Task: estimate the r2SCAN meta-GGA result for a free-standing 1.24 nm thick (111) film of NiSi2 (space group Fm-3m) (12 atomic layers, both faces Si-terminated and cut 0.78 Å above the next Ni layer).
Answer: geometry-optimised interlayer separation (layers 1 and 2 from the top) 0.708 Å, geometry-optimised interlayer separation (layers 2 and 3 from the top) 0.697 Å and geometry-optimised interlayer separation (layers 3 and 4 from the top) 1.585 Å

Task: estimate the r2SCAN meta-GGA result for a freestanding 3.07 nm (111) film of CoSi<sub>2</sub> (space group #225) (30-atomic-layer slab, Si-terminated on both sides, unrelaxed spacing of 0.77 Å to the subsurface Co layer, ordered F adlayer of 8.2 atoms/nm² on the top surface).
Answer: geometry-optimised interlayer separation (layers 1 and 2 from the top) 0.745 Å, geometry-optimised interlayer separation (layers 2 and 3 from the top) 0.530 Å and geometry-optimised interlayer separation (layers 3 and 4 from the top) 1.695 Å

Q: What does r2SCAN meta-GGA give for a free-standing 0.99 nm thick (110) film of CuAl2 (space group I4/mcm) (9 atomic layers, both faces Al-terminated and cut 1.35 Å above the next Al layer)?
A: The geometry-optimised interlayer separation (layers 1 and 2 from the top) is 1.229 Å, the geometry-optimised interlayer separation (layers 2 and 3 from the top) is 0.913 Å and the geometry-optimised interlayer separation (layers 3 and 4 from the top) is 0.721 Å.

Task: estimate the r2SCAN meta-GGA result for a freestanding 0.68 nm (110) film of MoSi<sub>2</sub> (space group #139) (slab of 3 atomic layers, ordered N adlayer (5.6 atoms/nm²) on the top surface).
Answer: geometry-optimised interlayer separation (layers 1 and 2 from the top) 2.217 Å and geometry-optimised interlayer separation (layers 2 and 3 from the top) 2.232 Å

Q: What does r2SCAN meta-GGA give for a freestanding 1.18 nm (001) film of NbAs (space group #109) (non-symmetric slab, 8 layers of atoms, niobium-terminated upper face decorated with ordered oxygen adatoms at an areal density of 8.3 nm⁻²)?
A: The geometry-optimised interlayer separation (layers 1 and 2 from the top) is 1.208 Å, the geometry-optimised interlayer separation (layers 2 and 3 from the top) is 1.915 Å and the geometry-optimised interlayer separation (layers 3 and 4 from the top) is 1.001 Å.

Task: estimate the r2SCAN meta-GGA result for a freestanding 0.62 nm (111) film of Cu (space group #225) (slab of 3 atomic layers, ordered H adlayer (9 atoms/nm²) on the top surface).
Answer: geometry-optimised interlayer separation (layers 1 and 2 from the top) 2.085 Å and geometry-optimised interlayer separation (layers 2 and 3 from the top) 2.041 Å

Task: estimate the r2SCAN meta-GGA result for a freestanding 0.84 nm (110) film of RhAl (space group #221) (4-atomic-layer-thick film).
Answer: geometry-optimised interlayer separation (layers 1 and 2 from the top) 2.091 Å, geometry-optimised interlayer separation (layers 2 and 3 from the top) 2.092 Å and geometry-optimised interlayer separation (layers 3 and 4 from the top) 2.091 Å

Task: estimate the r2SCAN meta-GGA result for a free-standing 2.34 nm thick (010) film of NiSi (space group Pnma) (14 atomic layers).
Answer: geometry-optimised interlayer separation (layers 1 and 2 from the top) 1.570 Å, geometry-optimised interlayer separation (layers 2 and 3 from the top) 1.671 Å and geometry-optimised interlayer separation (layers 3 and 4 from the top) 1.661 Å

Task: estimate the r2SCAN meta-GGA result for a freestanding 1.24 nm (111) film of TiSi<sub>2</sub> (space group #70) (20-atomic-layer slab, Si termination on both sides, each truncated 0.28 Å above the underlying Si layer, axes chosen so that a < b < c) (remark: partly reconstructed from the ideal cut).
Answer: geometry-optimised interlayer separation (layers 1 and 2 from the top) 0.335 Å, geometry-optimised interlayer separation (layers 2 and 3 from the top) 1.030 Å and geometry-optimised interlayer separation (layers 3 and 4 from the top) 0.141 Å

Q: What does r2SCAN meta-GGA give for a free-standing 0.63 nm thick (100) film of W (space group Im-3m) (4 atomic layers) (remark: magnetic here, unlike the bulk, perhaps spuriously)?
A: The geometry-optimised interlayer separation (layers 1 and 2 from the top) is 1.337 Å, the geometry-optimised interlayer separation (layers 2 and 3 from the top) is 1.741 Å and the geometry-optimised interlayer separation (layers 3 and 4 from the top) is 1.337 Å.

Task: estimate the r2SCAN meta-GGA result for a free-standing 1.88 nm thick (110) film of Nb (space group Im-3m) (8 atomic layers).
Answer: geometry-optimised interlayer separation (layers 1 and 2 from the top) 2.248 Å, geometry-optimised interlayer separation (layers 2 and 3 from the top) 2.348 Å and geometry-optimised interlayer separation (layers 3 and 4 from the top) 2.345 Å

Q: What does r2SCAN meta-GGA give for a freestanding 0.73 nm (111) film of Mo (space group #229) (slab of 8 atomic layers, ordered F adlayer (5.8 atoms/nm²) on the top surface)?
A: The geometry-optimised interlayer separation (layers 1 and 2 from the top) is 0.737 Å, the geometry-optimised interlayer separation (layers 2 and 3 from the top) is 0.907 Å and the geometry-optimised interlayer separation (layers 3 and 4 from the top) is 0.856 Å.